Within rev-vdW-DF2, Al(N(CH3)2)* → Al* + N(CH3)2* on Al-terminated Al3Ta(110) (remark: this method missed its lab check) is found to have an activation barrier relative to the adsorbed reactant of 0.37 eV.